Computed values

At the PBEsol, for the best-conducting or the mean polarisation level, Mg2HgGa in Fm-3m (wavelength: 800, thickness: 10) shows a lowest plasmon energy (best-conducting or mean polarization) of 11.10 eV.